Computed values

formula  space group  case  functional  remark  directionally averaged hole effective mass (harmonic mean) [mₑ]
BaCaF4  R-3m  -0.75% biaxial strain in the (11-20) plane  DFT (PBE)  doubtful  3.593